amorphous 2:1:3 indium-gallium-zinc oxide, H atom (of a hydroxyl; nearest O at 1.019 and 1.54 Å; its O has Zn at 2.03 Å (which has 4 O), In at 2.16 Å (5 O), In at 2.41 Å (6 O)) at interstitial H (charge +1; as a hydroxyl; nearest metals Zn at 2.4 Å, Zn at 2.4 Å, In at 2.7 Å, In at 2.8 Å and In at 2.8 Å) by LAK on r2SCAN geometries (remark: such values missed their lab check, which had only other elements; a learned potential made the glass) -> C_Q(²H) 0.147 MHz, EFG tensor asymmetry 0.08
a-Al₂O₃ (7.2 OH/nm²), reaction GeCl4 → GeCl3* + Cl*, 1.11 nm² cell by HSE06-D3(BJ)//r2SCAN+rVV10 (remark: r2SCAN+rVV10 missed its lab check on barriers; a lower path may exist; one patch of a glass that a learned potential made; the saddle may be that of another motion; the slab has a lower form) -> transition-state energy relative to the separated reactants -0.11 eV
a-HfO₂ (6.7 OH/nm²), reaction [C4H9S]* + HfCp2Cl2 → Cl* + [C4H9S]Hf(C5H5)2Cl (HfCp2Cl2 = dichlorobis(cyclopentadienyl)hafnium) at a full inhibitor layer of butanethiol (bound by BuSH + OH* → C4H9S* + H2O; 3.3 per nm²), less one molecule per cell,, 1.19 nm² cell by ωB97M-V//r2SCAN+rVV10 (remark: not checked against measurements; from a constrained structure, not a true saddle; one patch of a glass that a learned potential made; the constraint may raise the top; the products lie above the transition state) -> transition-state energy relative to the separated reactants -0.11 eV
an O vacancy near the interface of amorphous Al2O3 on amorphous SiO2, 2.6 Å into the amorphous Al2O3 from interface 1, at a site bonded to 3 Al by TASK (remark: one site in one model; not converged with the cell's size; the same calculation in HSE06 missed its lab check) -> U_eff (q = -1) -0.78 eV
vacant Si site near the SiO₂/4H-SiC interface, SiO₂ on both polar faces, 3.8 Å into the 4H-SiC from interface 2, the C face, (000-1), of 4H-SiC against SiO2, at a site bonded to 4 C by TASK (remark: one site in one model; one charge is only metastable; the same calculation in HSE06 missed its lab check) -> thermodynamic transition level ε(-3/-4) relative to the 4H-SiC valence band maximum 3.13 eV
α-cristobalite SiO₂(101) with 4.9 single Si-OH groups per nm², reaction O-AlMe2* + H2O → O-AlMe(OH)* + CH4 (co-reactant's ligand exchange; following O-H* + AlMe3 → O-AlMe2* + CH4; the grafted Al is bonded to one O and one OH of the surface), 1.63 nm² cell by transition-state theory on ωB97M-V//r2SCAN+rVV10 (remark: r2SCAN+rVV10 missed its lab check on barriers) -> base-10 logarithm of the per-site rate (s⁻¹, per free site) of barrier crossing from the gas at 1 Torr and 200 °C 1.5, base-10 logarithm of the per-site rate (s⁻¹, per free site) of barrier crossing from the gas at 1 Torr and 300 °C 1.6, base-10 logarithm of the per-site rate (s⁻¹, per free site) of barrier crossing from the gas at 1 Torr and 400 °C 1.7, base-10 logarithm of the rate constant (s⁻¹) at 100 °C, with the adsorbed state as the initial state 0.1, base-10 logarithm of the rate constant (s⁻¹) at 200 °C, with the adsorbed state as the initial state 2.5, base-10 logarithm of the rate constant (s⁻¹) at 300 °C, with the adsorbed state as the initial state 4.1
[Zn(C₂H₈N₂)₂(H₂O)₂]²⁺(aq), octahedral, singlet, ligand bound by 4 amine N; ligand, in any protonation state: ethylenediamine by B3LYP-D4/C-PCM with 12 explicit outer waters -> average Zn–N(amine) bond length 2.163 Å, average zinc–water bond length 2.253 Å, no. of H-bonds donated to outer H₂O 7, number of hydrogen bonds donated to the solute by outer-shell water molecules 2
wurtzite AlN with Be on 12.5% of the cation sites and Ge on 12.5% of the cation sites, stress-free, one quasi-random Al36Be6Ge6N48 cell, single domain by r2SCAN+rVV10 (remark: not checked against measurements) -> second-order elastic constant C11 399 GPa, second-order elastic constant C12 133 GPa, second-order elastic constant C13 102 GPa, second-order elastic constant C33 379 GPa, second-order elastic constant C44 119 GPa
Ga(OH)₂(H₂O)–AsH₂ + H₃O⁺(aq) (Ga–As acid hydrolysis, GaAs cluster model), 2 further explicit waters, etchant at 1 mol/L, hydrolysis by LC-ωPBE-D3(BJ)/SMD//B3LYP-D4 (remark: this method missed its lab check; includes the metal's uptake of water; the metal may hold too few waters) -> free energy of the pre-reaction complex with respect to the isolated reactants at 25 °C -20.4 kJ mol⁻¹, Gibbs energy of the first transition state relative to the separated reactants (3 H transfers, 25 °C) 36.1 kJ/mol, Gibbs energy of the reaction intermediate referenced to the infinitely separated reactants (bond still intact, nothing newly coordinated to the metal except water, 25 °C) -1.9 kJ mol⁻¹, free energy of the product complex with respect to the isolated reactants at 25 °C -3.9 kJ mol⁻¹
V_O near the Al₂O₃/Ge(001) interface, 3.4 Å into the amorphous Al2O3 from interface 2, the lower (001) face of Ge against Al2O3, at a site bonded to 3 Al by TASK (remark: one site in one model; a nearby site is lower; a lower state of another sort isn't counted; includes a wider rearrangement of the stack; not converged with the cell's size; a lower structure may be missing; the same calculation in HSE06 missed its lab check) -> U_eff (q = +1) -0.15 eV
gaseous CF2=C=CF2, name: tetrafluoroallene by ωB97M-V without VV10//ωB97X-D3(BJ) -> electric dipole moment 0.00 D, mean static electronic polarisability 6.42 Å³
amorphous 1:3:2 indium-gallium-zinc oxide, O atom (bonded to 1 In, 1 Ga and 2 Zn at 1.96 to 2.28 Å), defect-free, quenched sample 1 by HSE06 on r2SCAN geometries (remark: such values missed their lab check; a learned potential made the glass; the sign means little, as η is near 1) -> ¹⁷O C_Q 2.28 MHz
amorphous InGaZnO4 (cooled at 270 K/ps), O atom (neighbours Ga at 1.89 Å (which has 4 O), Ga at 1.92 Å (4 O), In at 2.37 Å (6 O), In at 2.38 Å (4 O); 2.63 Å from the defect) at an O vacancy (charge +1; the missing O was bonded to 2 In and 1 Ga; nearest metals In at 2.0 Å, In at 2.1 Å, Ga at 2.3 Å, Ga at 3.5 Å and In at 3.8 Å) by r2SCAN meta-GGA (remark: a learned potential made the glass; this form is never the stable one in HSE06) -> s-projected atomic spin population (PAW sphere) 0.007 electrons, p spin population ρp inside the atom's PAW sphere 0.048 electrons
amorphous 1:1:4 indium-gallium-zinc oxide, O atom (bonded to 4 Zn; 3.49 Å from the defect) at interstitial H (charge +1; as a hydroxyl; nearest metals Zn at 2.5 Å, Zn at 2.5 Å, In at 2.6 Å, Zn at 2.7 Å and In at 2.7 Å) by r2SCAN meta-GGA (remark: not checked against measurements; a learned potential made the glass; includes a lasting rearrangement of the glass; without the cell's charged background, about 0.2 eV higher per unit of positive charge; with the core hole its sign may differ) -> initial-state oxygen 1s core-electron binding energy minus its mean value in the film without defects -0.46 eV, change in the atom's initial-state O 1s binding energy on introducing the defect 0.01 eV
NH₃* + I* -> NH₂* + HI* on Mo (321) by optB88-vdW//rev-vdW-DF2 (remark: the same calculation in rev-vdW-DF2 missed its lab check) -> reaction barrier referenced to the separately adsorbed reactants 1.46 eV
the gas-phase dissociative electron attachment e⁻ + SiHMe(OEt)2 → SiHMe(OEt)⁻ + OEt by B2GP-PLYP-D3(BJ)//ωB97X-D3(BJ) (remark: not checked against measurements; a structure keeps a stray imaginary mode) -> thermochemical threshold at 0 K 4.14 eV
β-Si₃N₄(0001) with surface densities of 6.0 nm⁻² for NH₂ and 6.0 nm⁻² for NH, band of the antisymmetric N-C stretch of CH3 bonded to N (mixed with the skeletal bend at Si bonded to two C and two N; rock of CH3 bonded to N; one mode per cell) at the reacting site after the step N-H* + SiMe3(NMe2) → N-SiMe2(NMe2)* + CH4, 1.5 nm² cell by r2SCAN+rVV10 (remark: not checked against measurements; the product may have lower forms) -> out-of-plane IR intensity per cell 4.0 km/mol
gaseous TeH(CF3)⁺, doublet, cation of: hydrido(trifluoromethyl)tellurium by ωB97X-D3(BJ) -> zero point energy (ZPE) 0.562 eV, lowest harmonic vibrational frequency 124 cm⁻¹, highest ν_harm 2196 cm⁻¹
a 5-atom Al cluster on monolayer WSe2, unreacted with the surface by rev-vdW-DF2 (remark: the same calculation in r2SCAN+rVV10 missed its lab check) -> energy of the heaped or upright form less the flat-lying form -0.16 eV
unsupported (1̄11) nanosheet comprising 2 cationic layers of m-Hf₀.₅Zr₀.₅O₂ (P21/c), Hf and Zr in alternate planes, with 4 × (O replaced by 2 F) on each face per 44 Å² cell by r2SCAN+rVV10 (remark: the same calculation in HSE06 missed its lab check; it may have no barrier to the lower form; only metastable; the k-mesh can miss a band edge) -> E_vac − E_VBM(bulk) on the side with the higher vacuum level 10.22 eV, bulk-referenced ionization potential on the side with the lower vacuum level 9.67 eV
anatase TiO2 [I41/amd], N on O's site, charge -1, atom: O with 3 Ti at 1.89 to 2.12 Å, 4.0 Å from the defect by HSE06 ΔSCF on r2SCAN geometries (remark: such values missed their lab check) -> ΔEB(O 1s) relative to the perfect crystal -0.24 eV
the gas-phase reaction GeH4 + HF → GeH3F + H2 by r2SCAN-D4//PBE0-D3(BJ) -> reaction enthalpy at 298 K -42.5 kJ mol⁻¹
polar orthorhombic (Pca21) HfO2 with Al on 6.25% of the cation sites, Si on 3.12% of the cation sites and compensating vacancies on 1.56% of the O sites, stress-free, one quasi-random Hf29Al2SiO63 cell by r2SCAN+rVV10 -> effective coordination number around Al 5.0, mean bond length of aluminum atoms 1.895 Å, effective coordination number around Hf 6.4, mean bond length of hafnium atoms 2.118 Å, effective coordination number around Si 5.8, mean bond length of silicon atoms 1.807 Å
m-ZrO₂, zinc atom occupying a zirconium lattice site (Zn_Zr), charge -2 by DFT (PBEsol) -> interatomic distance r(Zn–O) to the 7th closest O atom 2.52 Å, spring constant along the line from zinc to the 7th closest oxygen atom -1.1 eV/Å²